[r²SCAN with half a core hole] non-crystalline Ga-Zn oxide of metal composition Ga:Zn = 1:1, O atom (of a hydroxyl; neighbours Ga at 1.86 Å (which has 4 O), Zn at 1.97 Å (4 O); H at 0.986 Å; 0.99 Å from the defect) at interstitial H (charge +1; as a hydroxyl; nearest metals Ga at 2.4 Å, Zn at 2.4 Å, Ga at 2.7 Å, Ga at 2.7 Å and Zn at 2.9 Å) (remark: such values missed their lab check; a learned potential made the glass; includes a lasting rearrangement of the glass): O K-edge onset energy relative to that of the same atom in the defect-free cell = 1.86 eV, E_centroid(with defect) − E_centroid(without defect) for the same atom's O K-edge absorption = 1.48 eV
[HSE06 on r²SCAN+rVV10 geometries] Sb-substituted AlN in the rocksalt structure (Sb cation-site fraction 8.33%), stress-free, Al44Sb4N48 SQS supercell, one configuration (remark: the same calculation in r2SCAN+rVV10 missed its lab check): energy relative to the wurtzite phase = 434.3 meV per formula unit
[r²SCAN+rVV10] hydroxylated (101) surface of α-cristobalite SiO2, 4.9 OH nm⁻², all single silanols, reaction O-Mn(iPr-amd)* + H2 → O-MnH* + HiPr-amd (co-reactant's ligand exchange; following O-H* + Mn(iPr-amd)2 → O-Mn(iPr-amd)* + HiPr-amd; the grafted Mn is bonded to one O and one OH of the surface; iPr-amd = N,N'-diisopropylacetamidinato), 1.63 nm² surface cell: transition-state interatomic distance of the H–N bond made in the reaction = 1.37 angstrom, transition-state interatomic distance of the Mn–H bond made in the reaction = 1.85 angstrom, TS bond length of the H–H bond that is cleaved = 1.01 angstrom, transition-state interatomic distance of the Mn–N bond broken in the reaction, smaller of two values = 2.05 angstrom, TS bond length of the longer of the two Mn–N bonds that are cleaved = 2.33 angstrom, lower bound on the magnitude of the imaginary frequency at the transition state = 1072 cm⁻¹
[RPBE//rev-vdW-DF2] reaction 3/7 Mo5Si3(s) + Si3H8(g) → 15/7 MoSi2(s) + 4 H2(g) (remark: not checked against measurements): reaction energy without zero-point or thermal corrections = -1.88 eV, ΔG_rxn (200 °C, each gas at 1 bar) = -3.23 eV, ΔG_rxn (300 °C, each gas at 1 bar) = -3.48 eV, ΔG_rxn (400 °C, each gas at 1 bar) = -3.73 eV
[HSE06] low-density a-InGaZnO4 (5.53 g/cm³) with interstitial H, realization no. 8 of the 168-atom cell, electron chemical potential at the CBM, atomic reference ½H2 (remark: a learned potential made the glass; the activation energy is too high, to judge by measurements): sum of the lowest formation energy and the long-range migration barrier, charge +1 = 0.40 eV
[harmonic transition-state theory on optB88-vdW//rev-vdW-DF2] reaction Ru(acac)3* → Ru(acac)2* + acac* on Al-terminated RuAl(100) precovered with 11.2 H per nm², 1.61 nm² cell, acac: acetylacetonate (remark: the same calculation in rev-vdW-DF2 missed its lab check on clean surfaces' barriers; any barrier to entering the layer is left out; may be too fast, as any rise to the separated fragments isn't counted): log10 γ (reaction probability per gas-phase collision with the surface, no blocking by the layer, 300 °C) = 0.0
[PBEsol] 2×1-reconstructed (100) face of silicon with one hydrogen atom chemisorbed on every dimer atom, band of the symmetric C-H stretch of CH3 bonded to C (one mode per cell) at the reacting site after the step Si-H* + Ru(EtCp)(dmpd) → Si-Ru(EtCp)* + Hdmpd (dmpd = 2,4-dimethylpentadienyl), cell area 1.2 nm² (remark: the product may have lower forms): average bond length for the stretching mode = 1.104 angstrom
[HSE06 on r²SCAN geometries] In2O3 with an amorphous structure, In atom (bonded to 5 O; 3.96 Å from the defect) at an O vacancy holding one H (charge -1; as H on metal; the missing O was bonded to 4 In; nearest metals In at 1.9 Å, In at 2.2 Å, In at 2.4 Å, In at 2.4 Å and In at 3.4 Å) (remark: such values missed their lab check, which had only other elements; a learned potential made the glass; it may ionize in a larger cell; metals trap two of the electrons, and in HSE06 such forms are almost never as stable as charge +1; includes a lasting rearrangement of the glass): quadrupole coupling constant C_Q of ¹¹⁵In = -267 MHz
[r²SCAN+rVV10] pristine Ir(111) surface, reaction Hf(NMe2)4 → Hf(NMe2)3* + NMe2* (dissociative adsorption), 1.02 nm² surface cell (remark: this method missed its lab check on barriers; a higher saddle may lie on the way; crowded by its periodic images; the saddle covers only a later part of the step; the saddle covers only part of the step): activation energy of the reverse reaction = 0.15 eV
[r2SCAN] S_Si at the coincidence-site interface between C54 TiSi2(001) and TiN(111) terminated by N, substituting on the most compressed Si site, one solute atom per 1.38 nm², matched at 7:19 surface cells, rotated by 4.2°, TiN strained by -3.1% and -3.6%, with a the shortest axis and c the longest (remark: not checked against measurements; an idealized interface, with no sites tried inside the TiN; the solute relaxes over 1 Å off that site): impurity segregation energy with respect to a substitutional lattice site in bulk TiSi2 (negative if bound) = 0.66 eV
[r2SCAN] baddeleyite-type hafnium oxide, C atom occupying an O lattice site next to a Ta atom occupying a Hf lattice site, most favourable atomic arrangement for each defect charge (remark: the supercell may bias an open shell's anisotropy; not checked against measurements): lowest eigenvalue of the elastic dipole tensor in charge state -2, with the Fermi level at the VBM (positive for lattice expansion) = 1.6 eV, intermediate principal value of the force dipole tensor (elastic dipole, positive for dilation of the crystal) in the -2 charge state, EF at the valence band top = 4.6 eV, maximum eigenvalue of the elastic dipole tensor Pij for q = -2 and EF = E_VBM (positive = expansive) = 13.3 eV
[HSE06] beta-Ga2O3 in C2/m, F on O's site next to Fe on Ga's site, charge 0, spin 2, on the O site with 3 Ga at a mean 1.91 Å and the Ga site with 6 O at a mean 2.00 Å, about C1 symmetry, nucleus: O with 3 Ga at 1.84 to 2.03 Å and 1 Fe at 2.13 Å, 2.13 Å from the atom with the most spin (remark: the sign means little, as η is near 1): electric quadrupole interaction constant eQV_zz/h of O-17 = 3.16 MHz, η = 0.97
[PBEsol on r²SCAN+rVV10 geometries] orthorhombic (Pca2_1) Hf0.5Zr0.5O2(001) ferroelectric capacitor with Zr-terminated ZrB2(0001) electrodes at zero bias, 8-cation-layer film, cation-ordered, ZrB2 electrodes (AlB2 structure) strained to the film's lattice, monodomain, sharp interfaces, polarization referenced to the cubic fluorite phase (remark: not checked against measurements; the film became distorted at an interface): out-of-plane electric field Ez inside the film (negative if antiparallel to P) = -3.6 MV/cm
[RPBE on r²SCAN geometries] nickel monosilicide in Pnma, Cr atom occupying a Ni lattice site, chemical potentials bounded by the elemental phases or spontaneous vacancy formation, competing compounds not considered (remark: not checked against measurements): Cr impurity formation energy in the Ni-rich limit, referenced to bulk Cr = 1.09 eV, Cr impurity formation energy in the Si-rich limit, referenced to bulk Cr = 0.16 eV
[r²SCAN+rVV10//rev-vdW-DF2] reaction Al(C2H5)* → Al* + C2H5* on Al-terminated D023-ZrAl3(110) (remark: this method puts whole depositions too far uphill): energy of reaction with all species adsorbed separately = 0.21 eV
[binary-encounter-Bethe (BEB) theory on G0W0 levels//ωB97X-D3(BJ)] gaseous Cu(acac)(py), name: (acetylacetonato)(pyridine)copper (remark: not checked against measurements): total ionisation cross section σ_ion for 50 eV electrons = 31.6 Å², total ionisation cross section σ_ion for 70 eV electrons = 34.1 Å², total ionisation cross section σ_ion for 100 eV electrons = 34.0 Å², total ionisation cross section σ_ion for 200 eV electrons = 28.4 Å², total ionisation cross section σ_ion for 500 eV electrons = 17.7 Å², total ionisation cross section σ_ion for 1000 eV electrons = 11.0 Å²